At the r²SCAN+rVV10 level, monoclinic CsAg$_2$Sc$_3$Se$_6$ [C2/m] shows a hole mass (along b) of 0.30 m_e, a hole mass (at 15° from a) of 0.68 m_e and a hole mass (at 15° from the normal to the ab plane) of 1.4 m_e.
According to DFT-r2SCAN, orthorhombic Zr$_3$CSb [Cmcm] (remark: metallic, and in good metals electrons carry most of the heat) has a bulk over shear modulus of 1.73, a longitudinal sound speed of 5.90 km/s, a transverse sound speed of 3.37 km/s, a mean sound speed of 3.74 km/s, a Debye temperature of 419 K and a minimum lattice thermal conductivity of 0.99 W/(m K).
According to DFT-r2SCAN, Sc2Ga2Al [P4/mbm] has an interband ε2 (0.5 eV) of 41, an interband ε2 (0.75 eV) of 39, an interband ε2 (1 eV) of 38, an interband ε2 (1.25 eV) of 26, an interband ε2 (1.5 eV) of 21 and an interband ε2 (2 eV) of 18.
According to DFT-HSE06, trigonal KCe$_2$I$_6$ [P$\bar{3}$1m] has a calculated band gap of 0.79 eV.